Task: estimate the r²SCAN+rVV10 result for Fr₂NiVS₄ in Fddd, orthorhombic.
Answer: electron effective mass m* 19.00 m_e

Q: What does r²SCAN+rVV10 give for NbSeI in R3m, rhombohedral?
A: The electron effective mass m* is 3.80 m_e.

Q: What does r²SCAN give for NaCu3Te2 in R-3m?
A: The electron effective mass m* is 0.13 m_e.

Q: What does r²SCAN+rVV10 give for Rb₂TlAs in P2₁/m, monoclinic?
A: The electron effective mass m* is 0.49 m_e.

Q: What does r²SCAN+rVV10 give for NbIBrCl₂ in Immm, orthorhombic?
A: The electron effective mass m* is 2.60 m_e.

Task: estimate the r²SCAN+rVV10 result for ZnSeO₃·H₂O in P2₁/c, monoclinic.
Answer: electron effective mass m* 4.50 m_e

Task: estimate the r²SCAN+rVV10 result for C₁₄H₁₃NO₇ in P2₁, monoclinic.
Answer: electron effective mass m* 12.00 m_e

Q: What does r²SCAN+rVV10 give for InSeCl in P2₁/c, monoclinic?
A: The electron effective mass m* is 0.63 m_e.

Q: What does r²SCAN+rVV10 give for Sc₂PuI₆ in C2/m, monoclinic?
A: The electron effective mass m* is 5.50 m_e.

Q: What does r²SCAN give for Cs₄NaAg₃F₁₂ in I4/mmm, tetragonal?
A: The electron effective mass m* is 1.50 m_e.

Q: What does r²SCAN give for Rb₂KIrH₆ in Fm-3m, cubic?
A: The electron effective mass m* is 0.63 m_e.

Q: What does r²SCAN+rVV10 give for CsAlH in R-3m, rhombohedral?
A: The electron effective mass m* is 0.04 m_e.

Task: estimate the r²SCAN result for Be₂Si₂AsP₃ in C2, monoclinic.
Answer: electron effective mass m* 0.41 m_e

Q: What does r²SCAN+rVV10 give for CuAuGa2Te4 in I-4?
A: The electron effective mass m* is 0.05 m_e.

Task: estimate the r²SCAN result for CaIn₂F₆ in C2/c, monoclinic.
Answer: electron effective mass m* 1.60 m_e

Q: What does r²SCAN+U give for Cs₃MnF₆ in I4/mmm, tetragonal?
A: The electron effective mass m* is 3.50 m_e.

Task: estimate the r²SCAN+rVV10 result for Rb2Pm2NpS6 in C2/m.
Answer: electron effective mass m* 5.40 m_e

Task: estimate the r²SCAN+rVV10 result for HgC₃NH₄Br₂ in P-1, triclinic.
Answer: electron effective mass m* 1.90 m_e

Task: estimate the r²SCAN+rVV10 result for C₁₇H₁₄Cl₂O₄ in P-1, triclinic.
Answer: electron effective mass m* 6.50 m_e

Q: What does r²SCAN+U give for GaCrMoO₆ in P4₂nm, tetragonal?
A: The electron effective mass m* is 2.80 m_e.

Q: What does r²SCAN+rVV10 give for La₂AsN in P2/c, monoclinic?
A: The electron effective mass m* is 0.57 m_e.

Q: What does r²SCAN+rVV10 give for Cu₂GaAlTe₄ in I-4, tetragonal?
A: The electron effective mass m* is 0.26 m_e.

Task: estimate the r²SCAN+rVV10 result for Sr₂SnAsP in P2₁/m, monoclinic.
Answer: electron effective mass m* 0.30 m_e

Q: What does r²SCAN+rVV10 give for C₁₅H₁₂CoN₆O₃ in P-1, triclinic?
A: The electron effective mass m* is 21.00 m_e.